DFT results

formula & system & functional & remark & lower limit of log10 of the uptake rate on Mo(110) over that on SiO2 (350 °C) & upper limit of log10 of the uptake rate on Mo(110) over that on SiO2 (350 °C) \\
\hline
bare Mo(110) versus amorphous SiO2 with 4.1 OH per nm² & initial uptake of Mo(CO)6 after the inhibitor benzotriazole (100 Pa; a full layer wherever it stays), precursor at 10 Pa & transition-state theory on r²SCAN+rVV10 (no better than guessing on published processes) & this method missed its lab check on sticking probabilities; first steps on ideal surfaces, not a film's selectivity; one patch of a glass that a learned potential made; the limits are for a further step that takes 1 s or no time; the slab has a lower form; this approach missed its lab check on selectivity; uptake on Mo(110) is rough; uptake on SiO2 may be too low & 8.1 & 10.3 \\